Calculated properties

DFT-r2SCAN predicts that an interstitial H atom in orthorhombic Ti$_{3}$RhN in Cmcm, #63 has a binding energy of one added H atom of 0.49 eV, a volume that one added H atom takes up of 1.2 Å³ and a change of the cell's net moment with one H atom added of 0.00 μB.

r2SCAN+U predicts that triclinic Ca$_{5}$DyFeTi$_{5}$Si$_{6}$O$_{30}$ in P1, #1 has a shear modulus of 67 GPa and a Young's modulus of 173 GPa.

r2SCAN+U gives GeV3O9 in Cc a shear modulus of 32 GPa and a Young's modulus of 80 GPa.

DD-r2SCANH with spin-orbit coupling predicts that wurtzite InP in P63mc has an excess of the least direct gap over the band gap by DD-r2SCANH of 0.00 eV.

DFT-r2SCAN predicts that a (31-1)-oriented monoclinic Sc$_{2}$Zr$_{2}$N$_{3}$ surface in C2/m, #12 (remark: on (31−1), O next to Zr, H to Sc and Zr) has a barrier to splitting adsorbed H2O in r2SCAN of 0.23 eV and a transition-state energy for splitting H2O in r2SCAN of -0.518 eV.

DFT-r2SCAN predicts that a single fluorine impurity atom in orthorhombic HfTa$_{2}$C$_{2}$ in Immm, #71 has a heat of solution of F on C's site of -1.04 eV, a heat of solution of F on C's site at saturation of 3.90 eV and a change of volume by one atom of F on C's site of 0.5 Å³.

G₀W₀@r2SCAN (with r2SCAN's spin-orbit coupling added) predicts that orthorhombic NaGaBr$_{4}$ in Pnma, #62 has a computed least direct gap by G0W0 with spin-orbit coupling of 6.21 eV and a computed excess of the least direct gap over the band gap by G0W0 with spin-orbit coupling of 0.00 eV.

DFT-r2SCAN predicts that trigonal MgNiSb$_{2}$ in P-3m1, #164 has a net magnetic moment of 0.0 μB/atom.

DFT-r2SCAN gives monoclinic CoAsP in P2$_{1}$/c, #14 a volume of 14 Å³/atom.

DFT-r2SCAN predicts that an interstitial Cl atom in hexagonal Ta$_{4}$GaC$_{3}$ in P6$_{3}$/mmc, #194 has a binding energy of one added Cl atom of -2.14 eV, a volume that one added Cl atom takes up of 16.8 Å³ and a change of the cell's net moment with one Cl atom added of 0.00 μB.

r2SCAN+rVV10 predicts that orthorhombic Sc$_{3}$GeSe$_{2}$ in Fddd, #70 has a volume of 20 Å³/atom.

r2SCAN+rVV10 gives a (110)-oriented tetragonal Sc$_{2}$RhGa surface in P4/mmm, #123 a surface energy of 1.6 J/m2.

RPBE predicts that B1 PbTe has an adsorption energy of H by RPBE of 1.45 eV.

the RPA on parting layers (on PBEsol's orbitals, with r2SCAN+D4's spacing and relaxation) gives monoclinic ZnN$_{2}$H$_{4}$Te in P2$_{1}$, #4 an exfoliation energy by the RPA of 18.9 meV/Å².

DFT-r2SCAN predicts that triclinic Pb$_{3}$TiO$_{5}$ in P1, #1 has a volume of 19 Å³/atom.

DFT-HSE06 gives Sc2V3O8 in C2/m a computed least direct gap of 1.96 eV.